{"compound": "Ga3AlNP3", "space_group": "Pmm2", "method": "GFN1-xTB (tight binding)", "lowest zone-center optical phonon frequency (negative if imaginary) [cm^-1]": 77.11}
{"compound": "Pb2CdSnSe4", "space_group": "R-3m", "method": "GGA-PBEsol", "lowest zone-center optical phonon frequency (negative if imaginary) [cm^-1]": 41.49}
{"compound": "Ti3Ru4Ni2Al3", "space_group": "P3m1", "method": "PET-OMat-S (machine-learned potential)", "lowest zone-center optical phonon frequency (negative if imaginary) [cm^-1]": 100.3}
{"compound": "ordered ZnS0.8Te0.2", "space_group": "I-4", "method": "Stillinger-Weber (force field)", "lowest zone-center optical phonon frequency (negative if imaginary) [cm^-1]": 112.9}
{"compound": "ordered Ca2NBr0.5I0.5", "space_group": "R-3m", "method": "PET-MAD-S 1.6 (machine-learned potential)", "lowest zone-center optical phonon frequency (negative if imaginary) [cm^-1]": 57.47}
{"compound": "Co2AuCu2In", "space_group": "P3m1", "method": "PET-OMat-S (machine-learned potential)", "lowest zone-center optical phonon frequency (negative if imaginary) [cm^-1]": 86.45}
{"compound": "Mg2Co2CuO5", "space_group": "Amm2", "method": "PET-OMat-S (machine-learned potential)", "lowest zone-center optical phonon frequency (negative if imaginary) [cm^-1]": -226.8}
{"compound": "CaPd4In2Sn", "space_group": "R-3m", "method": "PET-OMat-S (machine-learned potential)", "lowest zone-center optical phonon frequency (negative if imaginary) [cm^-1]": 26.17}
{"compound": "MoCd6", "space_group": "Fm-3m", "method": "PET-OMat-S (machine-learned potential)", "lowest zone-center optical phonon frequency (negative if imaginary) [cm^-1]": 39.80}
{"compound": "SnMgSSe", "system": "two-dimensional structure", "method": "r²SCAN", "lowest zone-center optical phonon frequency (negative if imaginary) [cm^-1]": 30.05}
{"compound": "Ti2RhNi8", "space_group": "C2/m", "method": "GGA-PBEsol", "lowest zone-center optical phonon frequency (negative if imaginary) [cm^-1]": 137.9}
{"compound": "AgCu3Au3", "space_group": "I4mm", "method": "MACE-MPA-0 (machine-learned potential)", "lowest zone-center optical phonon frequency (negative if imaginary) [cm^-1]": 46.01}
{"compound": "Mn2Fe3Al", "space_group": "P4/mmm", "method": "PET-OMat-S (machine-learned potential)", "lowest zone-center optical phonon frequency (negative if imaginary) [cm^-1]": 150.0}
{"compound": "Cd2NF", "space_group": "I41/amd", "method": "SevenNet-l3i5 (machine-learned potential)", "lowest zone-center optical phonon frequency (negative if imaginary) [cm^-1]": 29.33}
{"compound": "CsCN (cesium cyanide)", "space_group": "Pmmn", "method": "HSE", "lowest zone-center optical phonon frequency (negative if imaginary) [cm^-1]": 30.18}
{"compound": "Y6NbSe12", "space_group": "R-3", "method": "MACE-MPA-0 (machine-learned potential)", "lowest zone-center optical phonon frequency (negative if imaginary) [cm^-1]": -57.70}
{"compound": "CsH3Zn2S2O10", "space_group": "C2/m", "method": "SevenNet-0 (machine-learned potential)", "lowest zone-center optical phonon frequency (negative if imaginary) [cm^-1]": -31.48}
{"compound": "SnHg2ZnTe4", "space_group": "R3m", "method": "PET-MAD-S 1.6 (machine-learned potential)", "lowest zone-center optical phonon frequency (negative if imaginary) [cm^-1]": -30.15}
{"compound": "TiMoWO9", "space_group": "P4mm", "method": "SevenNet-l3i5 (machine-learned potential)", "lowest zone-center optical phonon frequency (negative if imaginary) [cm^-1]": -149.4}
{"compound": "MnFe3Ga4", "space_group": "P4/mmm", "method": "MACE-MPA-0 (machine-learned potential)", "lowest zone-center optical phonon frequency (negative if imaginary) [cm^-1]": 85.97}
{"compound": "C6H16ClIN2Zn", "space_group": "C2/c", "method": "rVV10", "lowest zone-center optical phonon frequency (negative if imaginary) [cm^-1]": 19.84}
{"compound": "Fe2Ni9Cu", "space_group": "P4/mmm", "method": "PET-OMat-S (machine-learned potential)", "lowest zone-center optical phonon frequency (negative if imaginary) [cm^-1]": 110.7}
{"compound": "Ba3MnO4", "space_group": "R-3c", "method": "PET-OMat-S (machine-learned potential)", "lowest zone-center optical phonon frequency (negative if imaginary) [cm^-1]": 48.56}
{"compound": "ordered Ga0.2Al0.8P0.2As0.8", "space_group": "R3m", "method": "GGA-PBEsol", "lowest zone-center optical phonon frequency (negative if imaginary) [cm^-1]": 49.66}
{"compound": "Mo3Pt5", "space_group": "Cmmm", "method": "GGA-PBEsol", "lowest zone-center optical phonon frequency (negative if imaginary) [cm^-1]": 93.20}
{"compound": "Sr2Pd4ZnPb3", "space_group": "P-4m2", "method": "SevenNet-0 (machine-learned potential)", "lowest zone-center optical phonon frequency (negative if imaginary) [cm^-1]": -38.51}
{"compound": "WGaBr6", "space_group": "F-43m", "method": "PET-MAD-S 1.6 (machine-learned potential)", "lowest zone-center optical phonon frequency (negative if imaginary) [cm^-1]": -71.47}
{"compound": "C10H20MgO12", "space_group": "P-1", "system": "at p = 0.5 GPa", "method": "PET-OMat-S+D3(BJ) (machine-learned potential)", "lowest zone-center optical phonon frequency (negative if imaginary) [cm^-1]": 60.45}
{"compound": "LaRhGa4Si2", "space_group": "P4/mmm", "method": "PET-MAD-S 1.6 (machine-learned potential)", "lowest zone-center optical phonon frequency (negative if imaginary) [cm^-1]": 75.75}
{"compound": "RbScHf2O6", "space_group": "P4/mmm", "method": "GGA-PBEsol", "lowest zone-center optical phonon frequency (negative if imaginary) [cm^-1]": -168.7, "mean electronic dielectric constant ε_∞": 4.509, "long-wavelength refractive index n_∞ averaged over polarisation directions": 2.123}
{"compound": "Sr2AgPd3Al4", "space_group": "P-4m2", "method": "PET-OMAD-S (machine-learned potential)", "lowest zone-center optical phonon frequency (negative if imaginary) [cm^-1]": 60.00}
{"compound": "Rh4Cu2In2BC", "space_group": "I4/mmm", "method": "PET-OMat-S (machine-learned potential)", "lowest zone-center optical phonon frequency (negative if imaginary) [cm^-1]": 49.64}